Computed values

Calculations on NiCr2Te4 [C2/m] with DFT-PBE yield a largest atomic moment of 2.94 μB, a magnetisation of 0.00 T, a size of the spin polarisation at Fermi level of 0.0 % and a lead of parallel spins over the best other order of -13 meV per magnetic atom.